DFT results

transition-state theory on ωB97M-V//r2SCAN+rVV10 run on a-SiO₂ with an OH site density of 4.1 sites/nm², MoOF4 adsorbed on a full inhibitor layer of acetic acid (bound by AcOH + OH* → C2H3O2* + H2O; 3.4 per nm²), less one molecule per cell,, A = 1.45 nm² per cell (remark: not checked against measurements; one patch of a glass that a learned potential made; the slab has a lower form; with estimated vibrations) finished: Arrhenius E_des for intact molecular desorption at 400 °C = 1.05 eV, decadic logarithm of the molecular desorption rate constant in s⁻¹ at 250 °C = 7.7, decadic logarithm of the molecular desorption rate constant in s⁻¹ at 400 °C = 10.0, decadic logarithm of the molecular desorption rate constant in s⁻¹ at 550 °C = 11.4
transition-state theory on optB88-vdW//r2SCAN+rVV10 run on a-HfO₂ with an OH site density of 6.7 sites/nm², methoxo(methyl)bis(methylcyclopentadienyl)hafnium adsorbed, A = 1.19 nm² per cell (remark: not checked against measurements; one patch of a glass that a learned potential made) finished: Arrhenius E_des for intact molecular desorption at 250 °C = 1.61 eV, decadic logarithm of the molecular desorption rate constant in s⁻¹ at 150 °C = 0.1, decadic logarithm of the molecular desorption rate constant in s⁻¹ at 250 °C = 3.8, decadic logarithm of the molecular desorption rate constant in s⁻¹ at 350 °C = 6.3, decadic logarithm of the molecular desorption rate constant in s⁻¹ at 450 °C = 8.0
transition-state theory on optB88-vdW//r2SCAN+rVV10 run on amorphous Si₃N₄ with 4.3 NH₂ and 4.3 NH per 100 Å² of surface, Hf(NO3)4 adsorbed on a full inhibitor layer of acetic acid (bound by AcOH + NH2* → C2H3O2* + NH3; 4.3 per nm²), less one molecule per cell,, A = 1.16 nm² per cell (remark: not checked against measurements; one patch of a glass that a learned potential made; the slab has a lower form; with estimated vibrations) finished: Arrhenius E_des for intact molecular desorption at 250 °C = 1.48 eV, decadic logarithm of the molecular desorption rate constant in s⁻¹ at 150 °C = 2.8, decadic logarithm of the molecular desorption rate constant in s⁻¹ at 250 °C = 6.1, decadic logarithm of the molecular desorption rate constant in s⁻¹ at 350 °C = 8.4
transition-state theory on r2SCAN+rVV10 run on W (110), bare, dichlorobis(cyclopentadienyl)hafnium adsorbed on a full inhibitor layer of aniline (bound by aniline → C6H6N* + ½ H2; 2.0 per nm²), less one molecule per cell,, A = 1.48 nm² per cell (remark: not checked against measurements; with estimated vibrations) finished: Arrhenius E_des for intact molecular desorption at 250 °C = 1.76 eV, log10 of the pre-exponential factor for molecular desorption in s⁻¹ at 250 °C = 18.8, decadic logarithm of the molecular desorption rate constant in s⁻¹ at 150 °C = -2.2, decadic logarithm of the molecular desorption rate constant in s⁻¹ at 250 °C = 1.8, decadic logarithm of the molecular desorption rate constant in s⁻¹ at 350 °C = 4.5